Computed values

Crystal	Method	Remark	Result
junction between Ge and GaAs0.9375Sb0.0625 on Ge(110)	HSE06 with spin–orbit coupling	this method failed a lab check: barrier for electrons	conduction band offset (second layer relative to the first layer) -0.032 eV
β-AlGaO3/β-Al0.5In0.25Ga1.25O3 on β-Ga2O3(010)	a dielectric-dependent hybrid with spin–orbit coupling	-	conduction band offset (second layer relative to the first layer) -0.854 eV; calculated E_g(first layer) 6.116 eV; calculated E_g(second layer) 5.172 eV
junction between β-Al0.25In0.25Ga1.5O3 and β-Ga2O3 on β-Ga2O3(010)	a dielectric-dependent hybrid with spin–orbit coupling	-	conduction band offset (second layer relative to the first layer) -0.004 eV; calculated E_g(first layer) 5.016 eV; calculated E_g(second layer) 5.041 eV
β-AlGaO3/β-Al0.25In0.25Ga1.5O3 on β-Al0.5Ga1.5O3(010)	a dielectric-dependent hybrid with spin–orbit coupling	-	conduction band offset (second layer relative to the first layer) -1.173 eV; calculated E_g(first layer) 6.261 eV; calculated E_g(second layer) 5.059 eV
Al0.125Ga0.875As0.5625P0.4375/Ge0.96875Sn0.03125 on Ge(110)	HSE06 with spin–orbit coupling	this method failed a lab check: barrier for electrons	conduction band offset (second layer relative to the first layer) -0.269 eV
junction between BaTiO3 and PbHfO3 on BaTiO3(001)	a dielectric-dependent hybrid with spin–orbit coupling	this method failed a lab check: barrier for electrons	conduction band offset (second layer relative to the first layer) 0.330 eV
junction between β-Al0.75In0.25GaO3 and β-In0.25Ga1.75O3 on β-Al0.75In0.25GaO3(−201)	a dielectric-dependent hybrid with spin–orbit coupling	-	conduction band offset (second layer relative to the first layer) -0.540 eV; calculated E_g(first layer) 5.516 eV; calculated E_g(second layer) 4.867 eV
junction between Zn0.5625Cd0.4375Se and CdS on InP(001)	HSE06 with spin–orbit coupling	-	conduction band offset (second layer relative to the first layer) -0.258 eV; valence band offset (first layer relative to the second layer) 0.573 eV; calculated E_g(first layer) 1.776 eV; calculated E_g(second layer) 2.092 eV